Simulation summary

## ZrBrCl (R3m)
BEEF-vdW results
hole mass (harmonic mean over directions): 0.707 m_e

## stannite Cu<sub>2</sub>CdSnS<sub>4</sub> (I-42m), Cr<sub>Cd</sub> defect, site fraction 1/4
PBEsol+SOC results
net spin moment of the cell: 3.927 μB
largest spin moment on one atom: 3.463 μB
largest orbital moment on one atom, in size: 0.060 μB

## In<sub>2</sub>SiS<sub>3</sub> (P-1)
r2SCAN+rVV10 results
hole mass (harmonic mean over directions): 0.556 m_e

## Fr5AuBr4 (I4/mmm), (100) surface, 7.8 Å film
PET-MAD-S 1.6 (machine-learned potential) results
surface energy: 0.17 J/m2

## Ba<sub>4</sub>MgIn (P4/mmm)
DFT-r2SCAN results
lattice constant a: 4.354 Å
lattice constant c: 15.49 Å
density: 3.894 g/cm³
mean distance to the nearest neighbour: 3.688 Å
mean distance from In to its 8 nearest neighbours: 3.641 Å

## BaMg<sub>3</sub>(0001) surface (P6<sub>3</sub>/mmc), 5.4 Å thick layer
DFT (LDA) results
remark: doubtful
density of states within about 0.2 eV of the Fermi level: 0.787 states/eV per atom

## LiMgCl<sub>2</sub>Br (P2<sub>1</sub>/m)
rVV10 results
energy of formation: -1.96 eV/atom

## Sr<sub>2</sub>CuF<sub>8</sub> (C2/m)
DFT-PBEsol results
energy of formation: -2.60 eV/atom